Task: estimate the SOGGA result for Nb2MoSi2 (P4/mbm).
Answer: average DOS within approximately ±0.4 eV of the Fermi level 0.626 states/eV per atom